Calculated properties

Within r2SCAN+rVV10 on rescaled rev-vdW-DF2 geometries, Ni substituting for one Si atom at a depth of 4.2 Å in Si-terminated TaSi<sub>2</sub>(10-12) (remark: the same calculation in rev-vdW-DF2 missed its lab check on pure metals) is found to have an E<sub>f</sub>(Ni_Si) referenced to solid Si and FM bulk Ni of 1.15 eV. one Ti atom filling a single Mo vacancy 2.4 Å beneath the Si-terminated (110) facet of Mo<sub>3</sub>Si was studied in rev-vdW-DF2 (remark: this method missed its lab check on pure metals), where its substitutional energy of Ti at the Mo site (μ_Ti and μ_Mo from the pure solids) equals -0.68 eV and its ΔE<sub>seg</sub> (this site minus the equivalent site at 4.1 Å depth) equals 0.17 eV. Within BEEF-vdW on rescaled rev-vdW-DF2 geometries, one Ir atom filling a single Co vacancy 3.8 Å beneath the Si-terminated (111) facet of CoSi<sub>2</sub> (remark: the same calculation in rev-vdW-DF2 missed its lab check on pure metals; the thin clean slab is slightly more stable with its upper planes slid) is found to have an E<sub>sub</sub> (Ir from Ir(s), Co to FM Co(s)) of 0.11 eV. a single titanium solute atom on a substitutional site 4.4 Å below the (111) surface of iridium was studied in r2SCAN+rVV10 on rescaled rev-vdW-DF2 geometries (remark: the same calculation in rev-vdW-DF2 missed its lab check on pure metals), where its substitutional energy of Ti at the Ir site (μ_Ti and μ_Ir from the pure solids) equals -2.91 eV. Ta-doped stepped Rh(211) (one substitutional dopant in the top plane) was studied in BEEF-vdW on rescaled rev-vdW-DF2 geometries (remark: the same calculation in rev-vdW-DF2 missed its lab check on pure metals), where its substitutional energy of Ta at the Rh site (μ_Ta and μ_Rh from the pure solids) equals -1.18 eV and its ΔE<sub>seg</sub> (this site minus the equivalent site at 4.5 Å depth) equals 0.71 eV. Within BEEF-vdW on rescaled rev-vdW-DF2 geometries, one I atom filling a single Al vacancy in the top atomic layer of the Al-terminated (110) facet of Al<sub>3</sub>Ta (I displaced from the lattice site after relaxation) (remark: the same calculation in rev-vdW-DF2 missed its lab check on pure metals) is found to have an I-for-Al substitutional energy with μ(I) = E(HI, gas) − ½E(H<sub>2</sub>, gas) and μ(Al) = E(solid Al) per atom of -0.32 eV and a ΔE<sub>seg</sub> (this site minus the equivalent site at 5.3 Å depth) of -4.64 eV. W in place of one Ni atom 0.7 Å below the Si-terminated NiSi2(111) surface was studied in r2SCAN+rVV10 on rescaled rev-vdW-DF2 geometries (remark: the same calculation in rev-vdW-DF2 missed its lab check on pure metals), where its E<sub>sub</sub> (W from W(s), Ni to FM Ni(s)) equals 2.24 eV and its ΔE<sub>seg</sub> (this site minus the equivalent site at 3.8 Å depth) equals -0.51 eV. substitutional W on the Ni site in amorphous Ni<sub>60</sub>Nb<sub>40</sub> (unweighted average over sites) was studied in PBEsol on r2SCAN geometries (remark: not checked against measurements; a learned potential made the glass; only 2 sites gave a value), where its E<sub>sub</sub> (vs. bulk W and bulk Ni) equals 1.32 eV. Al in place of one Mo atom 5.2 Å below the Mo(111) surface was studied in BEEF-vdW on rescaled rev-vdW-DF2 geometries (remark: the same calculation in rev-vdW-DF2 missed its lab check on pure metals), where its substitutional energy of Al at the Mo site (μ_Al and μ_Mo from the pure solids) equals -0.13 eV. Within r2SCAN+rVV10 on rescaled rev-vdW-DF2 geometries, a single silicon solute atom on a substitutional site 4.6 Å below the (111) surface of platinum (remark: the same calculation in rev-vdW-DF2 missed its lab check on pure metals) is found to have a substitutional energy of Si at the Pt site (μ_Si and μ_Pt from the pure solids) of -1.44 eV. one W atom filling a single Si vacancy 2.1 Å beneath the Sc-terminated (010) facet of ScSi (axes c < a < b, W relaxes off the site) was studied in RPBE on rescaled rev-vdW-DF2 geometries (remark: the same calculation in rev-vdW-DF2 missed its lab check on pure metals; a host atom moved far off its site), where its substitutional energy of W at the Si site (μ_W and μ_Si from the pure solids) equals 3.09 eV. Within RPBE on r2SCAN geometries, Mg on W's site in amorphous WN (mean over sites) (remark: not checked against measurements; a learned potential made the glass) is found to have an E<sub>sub</sub> (vs. bulk Mg and bulk W) of -0.78 eV.